collision-limit rate theory on PBE0-D3(BJ)//ωB97X-D3(BJ) run on the gas-phase silylation YCl3 + SiH2Cl2 → Y(SiHCl2)Cl2 + HCl (remark: not checked against measurements; no saddle was found, and the real rate may be far lower; a species has a lower isomer; an atom bridges the metal and another atom in the product) finished: log10 of an upper bound on the rate constant in cm³ molecule⁻¹ s⁻¹ (100 °C, high-pressure limit) = -30.4, log10 of an upper bound on the rate constant in cm³ molecule⁻¹ s⁻¹ (200 °C, high-pressure limit) = -26.0, log10 of an upper bound on the rate constant in cm³ molecule⁻¹ s⁻¹ (300 °C, high-pressure limit) = -23.1, log10 of an upper bound on the rate constant in cm³ molecule⁻¹ s⁻¹ (400 °C, high-pressure limit) = -21.1
collision theory for hard spheres 5 Å across run on gas-phase Ir(hfac)(CO) + HCl oxidative addition yielding IrH(hfac)Cl(CO), hfac: hexafluoroacetylacetonate (remark: not checked against measurements; no saddle was found, and the real rate may be far lower; may be far slower at low pressure) finished: log10 of an upper bound on the rate constant in cm³ molecule⁻¹ s⁻¹ (100 °C, high-pressure limit) = -9.4, log10 of an upper bound on the rate constant in cm³ molecule⁻¹ s⁻¹ (200 °C, high-pressure limit) = -9.4, log10 of an upper bound on the rate constant in cm³ molecule⁻¹ s⁻¹ (300 °C, high-pressure limit) = -9.3, log10 of an upper bound on the rate constant in cm³ molecule⁻¹ s⁻¹ (400 °C, high-pressure limit) = -9.3